When MgGa2TeSe3 [P1] is calculated with HSE (remark: doubtful: it includes the strain energy of another functional's geometry), the alloy formation enthalpy from the I4̄ parent compounds MgGa₂Te₄ and MgGa₂Se₄ is 9.194 meV/atom.